{"compound": "GaAl₂N₃ (gallium aluminum nitride)", "space_group": "P3m1", "method": "LAK", "electron effective mass [m_0]": 0.32}
{"compound": "LuSiGeNbO₈", "space_group": "I-4m2", "system": "on the lattice of LaSiGeNbO8", "method": "r2SCAN meta-GGA", "hole eff. mass (directional harmonic avg.) [m_0]": 3.269}